DFT results

## MgZr3Pt2PdAl2 in Amm2, (110) surface plane, 5.2 Å thin film
PBEsol results
calculated band-gap energy: 0.0 eV

## Cs3VO2S2 in Imm2
HSE06 results
calculated band-gap energy: 3.4 eV

## BaAg2BSe4 in I-42m, (100) surface plane, 13.6 Å thin film
HSE06 results
calculated band-gap energy: 0.0 eV

## Nb2W2Mo3 in C2/m, (100) surface plane, 14.9 Å thin film
HSE03+SOC results
calculated band-gap energy: 0.0 eV

## Ta3W4 in I4/mmm, (101) surface, 9.5 Å film
r²SCAN results
calculated band-gap energy: 0.0 eV

## SnGe4Te5 in Cm, (010) surface plane, 8.4 Å thin film
HSE06@PBE results
calculated band-gap energy: 0.8 eV

## Sr3Cu2AgZn3 in P-62c
HSE12s results
calculated band-gap energy: 0.0 eV

## NbRh in Pmma
HSE06 results
calculated band-gap energy: 0.0 eV
expt.: band gap 0 eV (B19, a metal, no gap)

## LaCoSi3 in I4mm
HSE06 results
calculated band-gap energy: 0.0 eV

## SrLaIr2Ge4 in Amm2, (010) surface plane, 4.4 Å thin film
HSE06 results
calculated band-gap energy: 0.0 eV

## Ca3PdIn3Ge2 in P-62m, (10-10) surface plane, 6.3 Å thin film
HSE06 results
calculated band-gap energy: 0.0 eV

## Sr2Cu3O5 in Cmmm, (100) surface plane, 7.8 Å thin film
HISS results
calculated band-gap energy: 0.0 eV

## V3Mo3Sb2 in R32, (10-10) surface plane, 6.1 Å thin film
HSE06 results
calculated band-gap energy: 0.0 eV

## Mg2Y in I41/amd, (001) surface plane, 6.9 Å thin film
r²SCAN results
calculated band-gap energy: 0.0 eV

## MoO2, (110) film, about 10 Å thick, with Se for the outermost O
HISS results
calculated band-gap energy: 0.0 eV

## TiMo6 in Fmmm, (100) surface plane, 7.8 Å thin film
HSE06 results
calculated band-gap energy: 0.0 eV

## MoN2 in P-6m2, (11-20) surface, 8.7 Å film
PBEsol results
calculated band-gap energy: 0.0 eV

## TaWMo2 in Immm, (010) surface plane, 9.0 Å thin film
HSE06 results
calculated band-gap energy: 0.0 eV

## Zr4GaSnC2 in P-6m2, (11-20) surface plane, 6.6 Å thin film
HSE12s results
calculated band-gap energy: 0.0 eV

## CaYPt4Sn2 in P-6m2, (11-20) surface, 11.3 Å film
HISS results
calculated band-gap energy: 0.0 eV

## BaPt4Si4, (100) thin film, about 13 Å thick, orientation given in the ordered crystal's axes, with copper in place of the outermost platinum
HSE06 results
calculated band-gap energy: 0.0 eV

## IrRhIn2 in Fm-3m, (110) surface, 4.5 Å film
HSE06 results
calculated band-gap energy: 0.0 eV

## Cu2SiSe3 in Cmc21
HISS results
calculated band-gap energy: 2.3 eV

## Ta4W5Mo in P4/mmm, (110) surface plane, 6.8 Å thin film
HSE06 results
calculated band-gap energy: 0.0 eV